Simulation summary

compound  case  functional  mean length of its Si-Ge bonds to the surface (before the kick) [Å]  Si-H bond length within the group (before the kick) [Å]  Si-Cl bond length within the group (before the kick) [Å]  total Bader charge of the group (before the kick) [e]
Si0.5Ge0.5(100)-(2×1), with one H on each dimer atom, then modified (added HCl: 3.3 per nm²)  recoil ejection of SiHCl from the surface, kick along the outward normal to the group SiHCl as a whole, which has 2 Si-Ge bonds to the surface and whose Si lies 3.49 Å below the highest atom, 1.22 nm² cell at 0 K  DFT (r2SCAN)  2.35  1.49  2.06  0.16